First-principles data

We ran r2SCAN+U on SrWO4 [Ia-3d] and found that its E_form is -2.7 eV per atom. In experiments on SrWO4 (I41/a), the formation enthalpy is -1635 kJ/mol (298 K).
We ran r2SCAN+U on O6Pt2V [P42/mnm] and found that its E_form is -1.3 eV per atom.
We ran r2SCANh on GeIPSn4 [I-4] and found that its E_form is 0.0 eV per atom.
When BiInSe2 [C2] is calculated with r²SCAN, the E_form is -0.4 eV per atom.
We ran r²SCAN on Ti2NbCN2 [P63mc] and found that its E_form is -1.5 eV per atom.
When B2LiSi3 [Cm] is calculated with r²SCAN, the E_form is 0.1 eV per atom.
When CoCsMn2O6 [P63/mcm] is calculated with r2SCAN+U, the E_form is -1.8 eV per atom.
When Al2N4SiZn [P21] is calculated with r²SCAN, the E_form is -1.3 eV per atom.
When MgMo2O4 [Fd-3m] is calculated with r2SCANh, the E_form is -2.1 eV per atom.
When Al9F2NO14 [P-1] is calculated with r2SCAN+rVV10, the E_form is -3.1 eV per atom.
We ran r²SCAN on As4NdTh2 [I-42d] and found that its E_form is -1.5 eV per atom.
We ran r2SCAN+rVV10 on PrRbS3Zn [Pnma] and found that its E_form is -1.7 eV per atom.